First-principles data

## indium monosulfide, free-standing 2D crystal, +2.4% in-plane biaxial strain
revTPSS results
ionization potential (IP): 6.35 eV

## zirconium dibromide, free-standing 2D crystal
DFT (LDA) results
ionization potential (IP): 4.47 eV

## PtSSe, free-standing 2D crystal
DFT (LDA) results
remark: doubtful
ionization potential (IP): 6.50 eV

## WTe2, sheet, +2% biaxial strain in its plane
HSEsol results
ionization potential (IP): 5.13 eV

## W3S4Se2, sheet
DFT (PBEsol) results
remark: doubtful
ionization potential (IP): 5.29 eV

## indium(I) iodide, free-standing 2D crystal
DFT (r2SCAN) results
ionization potential (IP): 5.13 eV

## hafnium disulfide, free-standing 2D crystal
DFT (PBEsol) results
ionization potential (IP): 6.29 eV

## TiSnF8, sheet
DFT (PBEsol) results
ionization potential (IP): 10.39 eV

## GaInS2, free-standing 2D crystal
DFT (PBE) results
remark: doubtful
ionization potential (IP): 6.19 eV

## GeBiGaSe4, free-standing 2D crystal, cell parameters taken from GeBiSbSe4
DFT (PBE) results
ionization potential (IP): 5.60 eV

## MoWSe4, free-standing 2D crystal, uniaxial Δa/a_0 = +2.4%, with a the shortest lattice vector
HSE06@PBE results
ionization potential (IP): 5.36 eV

## Hf4Se3S5, free-standing 2D crystal, +2.4% in-plane biaxial strain
DFT (PBEsol) results
ionization potential (IP): 6.05 eV

## Sb2S3, sheet
SCAN results
ionization potential (IP): 6.05 eV

## chromium germanium telluride, free-standing 2D crystal
DFT (LDA) results
ionization potential (IP): 5.10 eV

## Bi4SeTe5, sheet, -1% uniaxial strain along a shortest lattice vector
DFT (PBE) results
remark: doubtful
ionization potential (IP): 5.60 eV

## WSSe, free-standing 2D crystal
DFT (r2SCAN) results
ionization potential (IP): 5.57 eV